Computed values

| Crystal | Symmetry | Method | Result |
|---|---|---|---|
| monoclinic CdPb2HgS3Se | Pm, no. 6 | SCAN0 | computed band gap 2.73 eV |
| trigonal Mg3Hg3Se5Te | P3m1, no. 156 | vdW-DF3-opt1 | volume 28.7 Å³/atom |